Computed values

When zinc metagermanate (Amm2, #38) ([010] axis strained uniaxially by +3%) is calculated with HSEsol, the computed band gap is 3.19 eV.
When MoVFeAl (P4mm) is calculated with r²SCAN (remark: doubtful), the DOS within ~0.2 eV of E$_F$ is 0.596 states/eV per atom, the mean Fermi speed is 2.563 10⁵ m/s, the electron spin polarization in an energy window around E$_F$ is 16.14 % and the highest spin moment of any atom is 2.360 Bohr magnetons.
When SrNiAuZn$_2$ (Cmcm, #63) is calculated with r²SCAN, the mean atomic volume is 19.3 A^3/atom.
When Al2PSb (Cm) is calculated with evGW@r2SCAN, the computed band gap is 1.70 eV.